Calculations on N at the CSL interface of Cu(111) with two graphene layers (one solute atom per 0.66 nm², matched at 12:13 surface cells, rotated by 16.1°, graphene strained by -1.5% and -1.5%) with r2SCAN+rVV10 (remark: the same calculation in r2SCAN missed its lab check; an idealized interface, with no sites tried inside the graphene) yield a Rice-Wang change in the work of separation per solute atom (negative if embrittling) (solute on the graphene fracture surface) of 3.16 eV and a change in the work of separation per area (solute on the graphene fracture surface) of 0.77 J/m².

Calculations on the surface reaction TiBr4* + AlH3* ⟶ AlH3Br* + TiBr3* on the Al-terminated Al3Ti(110) slab with r2SCAN+rVV10//rev-vdW-DF2 (remark: this method puts whole depositions too far uphill; may include the slab's own magnetism; the program warned about an electronic state) yield a reaction energy (each species adsorbed separately) of 0.01 eV.

With hybrid DFT (HSE06), we obtain for an O atom (bonded to 2 Si at 1.63 Å with an angle of 128°; 3.4 Å from the defect's centre; 4.7 Å into the amorphous SiO2 from the interface) at a Si dangling bond (backed by three O) (charge 0; spin moment 1 μB; 3.1 Å into the amorphous SiO2 from the interface) in a stack of SiO2 on Si(001) (remark: one small model of the interface) an intrinsic-atomic-orbital (IAO) charge of O (ground state) of -0.92 e.

With DFT (r2SCAN), we obtain for an In atom (neighbours O at 2.10, 2.12, 2.13, 2.25 and 2.27 Å; nearest metal Ga at 3.09 Å; 4.74 Å from the defect) at an O vacancy (charge +1; the missing O was bonded to 1 In, 1 Ga and 1 Zn; nearest metals In at 1.9 Å, Zn at 2.3 Å, Ga at 2.6 Å, In at 3.0 Å and In at 3.2 Å) in amorphous indium gallium zinc oxide with an atomic ratio of In:Ga:Zn = 2:3:1 (remark: a learned potential made the glass; this form is never the stable one in HSE06) a net s spin on the atom (in its PAW sphere) of 0.003 electrons, a net p spin on the atom (in its PAW sphere) of 0.001 electrons and a net d spin on the atom (in its PAW sphere) of 0.000 electrons.

Calculations on the fluorine-hydrogen pair (F_O–H_i) in m-HfO2 (charge +1, spin 1/2, on the O site with 3 Hf at a mean 2.08 Å, about C1 symmetry, nucleus: O with 4 Hf at 2.12 to 2.29 Å, 2.13 Å from the atom with the most spin) with hybrid DFT (HSE06) (remark: this charge is never the stable one; the sign means little, as η is near 1) yield a quadrupole coupling eQVzz/h of ¹⁷O of 0.39 MHz and a field-gradient asymmetry η of 1.

With HSE06-D3(BJ)//r2SCAN+rVV10, we obtain for the reaction Al* + 3 F* + HI(g) → Al vacancy + AlF2I(g) + HF(g) at a top Al atom (originally bonded to 5 F) on fivefold-coordinated site on the α-AlF3 (01-12) surface (1.92 nm² surface cell) (remark: r2SCAN+rVV10 missed its lab check on which materials etch) an overall reaction energy per atom removed of 5.45 eV.

With r2SCAN+rVV10, we obtain for the reaction H2O(g) → O(surface) + H2(g) on bare Ru(10-10) following oxygen adsorption, 2.2 × 10¹⁴ cm⁻² O added (0.92 nm² surface cell) (remark: this method missed its lab check; r2SCAN+rVV10's magnetism here may be an artefact) a mean reaction energy (from zero up to this coverage) of -0.44 eV.

Calculations on a magnesium-for-hafnium substitution in HfZrO4 (space group Pc) (overall spin moment 1 μB when the defect charge is -1, 0 μB when it is -2) with DD-r2SCAN (remark: one charge is never the lowest (negative U); the host also self-traps holes; from an extrapolated curve; such barriers missed their lab check, and real ones can be far lower) yield a classical capture barrier from the configuration-coordinate curves (hole capture at charge -2) of 0.01 eV and a Marcus capture barrier (hole capture at charge -2) of 0.00 eV.